Simulation summary

| compound | symmetry | system | theory | remark | result | observed |
|---|---|---|---|---|---|---|
| LiRuO3 | Pnma, No. 62 | (001) surface, 10.0 Å slab | HSE06 hybrid DFT | doubtful: it includes the strain energy of another functional's geometry | surface energy γ 0.35 J m⁻² | - |
| CdHgTe2 | I-42d, No. 122 | (110) surface, 9.2 Å slab | EV93 | - | calculated VBM–CBM gap 1.23 eV | - |
| V2Al3 | P4/m | Ge substituting for Al (next to 6 Al and 6 V), 1 in 18 | r2SCAN meta-GGA | - | lattice parameter along the a axis 6.041 Å; lattice parameter c 3.898 Å; ⟨d_NN⟩ (dopant site, 12-fold coordination) 2.723 Å; relative change in volume per atom -0.182 % | - |
| FeCoGaSi | F-43m | - | r2SCAN meta-GGA | - | electronic DOS in a window of about ±0.4 eV centered on the Fermi energy 0.570 states/eV per atom | - |
| La2CuAl6Si4 | R-3m, No. 166 | - | r2SCAN meta-GGA | - | volume 20.3 Å3/atom | - |
| Mo2RuTe4 | P-1, No. 2 | (100) surface, 13.8 Å slab | HSEsol | - | calculated direct gap E_g,dir 0.613 eV | - |
| Co3Pt3Ni2 | Immm | (100) surface, 7.3 Å film | HSE06 hybrid DFT | - | WF 4.62 eV | - |
| NbNiCuAl | F-43m, No. 216 | - | SevenNet-0 (machine-learned potential) | without LO-TO splitting | highest optical phonon frequency at Γ 228 cm⁻¹ | - |
| MgCu2SiS4 | Pmn21 | Se substituting for S (site 2 of 3), 1 in 16 | M08-SO | - | calculated largest spacing between adjacent energy levels near the Fermi level 5.236 eV; calculated ε(lowest unoccupied) − ε(highest occupied) 5.236 eV | undoped MgCu2SiS4 (orthorhombic, Pmn21): band gap 3.2 eV |
| tetradymite-type Sb2SeTe2 | - | As_Se, site fraction 1/13 | rVV10 | - | substitution energy E_sub 1.10 eV | - |
| HgSe | Pmmn, No. 59 | - | r2SCAN meta-GGA | - | calculated VBM–CBM gap 0.00 eV | HgSe (F-43m): band gap 0.0 eV (zero-gap material) |
| Ga7As5Sb2 | Imm2, No. 44 | Sb_As (q = 0) (site 3 of 3), relative to the pure elements, supercell of 28 atoms | r2SCAN+D3(BJ)-ATM | - | E_f 0.55 eV | - |
| CuAuInAlTe4 | I-4, No. 82 | - | r2SCAN meta-GGA | - | aggregate shear-wave velocity V_S 1.820 km s⁻¹; elastic-constant Debye temperature T_D 195.1 K | - |
| SrVZnF6 | P312, No. 149 | (11-20) surface, 8.1 Å slab | HISS | - | calculated VBM–CBM gap 3.73 eV | - |
| VMo11 | Immm, No. 71 | (001) surface, 13.2 Å slab | r2SCAN meta-GGA | - | average nearest-neighbor distance ⟨d_NN⟩ 2.648 Å; vertical distance between the film's topmost and bottommost nuclei 10.92 Å; closest atom–atom distance 2.608 Å | - |
| Zr4CoGa | P4/mcc, No. 124 | Ga_Co (q = 0), relative to the pure elements, supercell of 24 atoms | r2SCAN meta-GGA | - | E_f -0.84 eV | - |
| NbRu2Fe | P4/mmm | - | GGA-PBEsol | - | lowest zone-centre optic mode frequency (negative when imaginary) 130.3 cm⁻¹ | - |
| AuGaS2 | R-3m, No. 166 | (11-20) surface, 5.4 Å slab | r2SCAN meta-GGA | doubtful: the cell's symmetry or starting geometry may have kept it from a lower structure | E_vac − E_VBM 6.08 eV | - |
| BaPd2Sb2 | - | (100) thin film, ≈7 Å thick, Pd → Pt substitution at the outermost Pd sites | GGA-PBEsol | - | WF 3.79 eV | - |
| η2-AlCu | C2/m, No. 12 | Ga_Al (next to 5 Al and 6 Cu), site fraction 1/15 | r2SCAN meta-GGA | doubtful | electronic DOS in a window of about ±0.4 eV centered on the Fermi energy 0.184 states/eV per atom | - |
| Sr3Ir4Sn4 | I-42m, No. 121 | V_Sn (q = 0), relative to the pure elements, supercell of 33 atoms | r2SCAN meta-GGA | - | E_f 2.98 eV | - |
| MgSnGe2O6 | R3, No. 146 | - | rVV10 | - | lowest zone-centre optic mode frequency (negative when imaginary) 60.78 cm⁻¹ | - |
| ZnHg3V4O14 | C2 | - | r2SCAN meta-GGA | - | density ρ 5.871 g/cm^3; average nearest-neighbor distance ⟨d_NN⟩ 1.794 Å; lattice parameter along the a axis 10.64 Å; b lattice parameter 8.997 Å; lattice parameter c 7.193 Å; β angle of the conventional unit cell 115.9 ° | - |
| FeCoAs4 | P2/m, No. 10 | V_As (q = 0) (next to 1 As, 2 Co and 1 Fe), cell size N_atoms = 24 | r2SCAN meta-GGA | doubtful: the average over energy may be far from the value at the Fermi level itself, and can even change the other way | electronic DOS in a window of about ±0.4 eV centered on the Fermi energy 0.355 states/eV per atom | - |